Calculated properties

- p(2×2) asymmetric-dimer phase of clean Si$_{0.5}$Ge$_{0.5}$(100), C atom (in CO; bonded to O, and to Si of the surface) of reacted Mo(CO)6 (split into C5MoO5 (on Ge and Si) and CO (on Si)), adsorbed at an areal density of 0.82/nm²: r²SCAN ΔSCF on r²SCAN+rVV10 geometries (remark: not checked against measurements; one random arrangement of the alloy; other products may be lower) initial-state part of the C 1s shift (relative to C bonded to O and Mo in gaseous hexacarbonylmolybdenum) 1.07 eV
- fluorinated anatase TiO$_2$(101) surface holding 5.2 bridging and 5.2 terminal F per nm², C atom (bonded to H and 2 O) of intact adsorbed HCOOH, adsorbed at an areal density of 0.86/nm²: r²SCAN ΔSCF on r²SCAN+rVV10 geometries (remark: not checked against measurements) C 1s initial-state CLS relative to the C bonded to H and 2 O in the free HCOOH molecule 2.31 eV
- non-crystalline SiO$_2$ carrying 4.1 OH per nm² of surface, C atom (in C16H41HfN4; bonded to 3 H and C; C-C 1.52 Å) of reacted Hf(NEt2)4 (turned into C16H41HfN4 (with H from the slab, on O)), adsorbed at an areal density of 0.34/nm²: r²SCAN ΔSCF on r²SCAN+rVV10 geometries (remark: not checked against measurements; one small patch, and a learned potential made the glass; the surface is metastable, as it has a lower form; other products may be lower) initial-state part of the C 1s shift (relative to C bonded to 3 H and C in gaseous Hf(NEt2)4) 0.04 eV
- bare 4H-SiC(11$\bar{2}$0), C atom (bonded to 2 H, O and C) of intact adsorbed EtOH, adsorbed at an areal density of 0.93/nm²: r²SCAN ΔSCF on r²SCAN+rVV10 geometries (remark: not checked against measurements; at best metastable, as a reacted form is lower) initial-state part of the C 1s shift (relative to C bonded to 2 H, O and C in gaseous EtOH) 1.68 eV
- clean ($\bar{1}$11)-oriented monoclinic HfO$_2$ surface, C atom (bonded to O and Co) of intact adsorbed CoCp(CO)2, adsorbed at an areal density of 0.76/nm²: r²SCAN ΔSCF on r²SCAN+rVV10 geometries (remark: not checked against measurements) initial-state part of the C 1s shift (relative to C bonded to O and Co in gaseous CoCp(CO)2) 0.43 eV
- bare Mo(110), C atom (in C4H11NSi; bonded to 3 H and C) of reacted SiH3(NEt2) (split into C4H11NSi (on Mo) and 2 × H (on Mo)), coverage 0.89 per nm²: r²SCAN ΔSCF on r²SCAN+rVV10 geometries (remark: not checked against measurements; other products may be lower) initial-state part of the C 1s shift (relative to C bonded to 3 H and C in gaseous SiH3(NEt2), after adding the adsorbate-free surface's work function) 1.26 eV
- (111) face of TiN with NH filling all positions of the missing next nitrogen layer, C atom (in C7H13N2Ti; bonded to H, 2 C and Ti; one of 5 alike) of the adsorbed product of the step N-Ti(C5H5)(NMe2)2* + NH3 → N-Ti(C5H5)(NH2)(NMe2)* + HNMe2 (earlier: TiCp(NMe2)3 binds at N-H and loses NMe2 as HNMe2), adsorbed at an areal density of 1.08/nm²: r²SCAN ΔSCF on r²SCAN+rVV10 geometries (remark: not checked against measurements; an idealized termination; the product may have lower forms) initial-state part of the C 1s shift (relative to C bonded to H, 2 C and Ti in gaseous TiCp(NMe2)3, after adding the adsorbate-free surface's work function) -0.28 eV
- SiO2 on 4H-SiC(1-100), C atom (bonded to 3 Si at 1.78 to 1.79 Å; 3.4 Å from the defect's centre; 1.2 Å into the 4H-SiC from the interface) at interstitial C (charge -1; spin moment 1 μB; 1.2 Å into the amorphous SiO2 from the interface) in a stack: PBEsol ΔSCF on HSE06 geometries (remark: atoms' shifts narrowly missed their lab check; one small model of the interface) C 1s binding-energy shift excluding final-state screening, vs. the same atom with no defect -3.26 eV, C 1s chemical shift due to final-state effects, relative to the same atom in the defect-free system -0.34 eV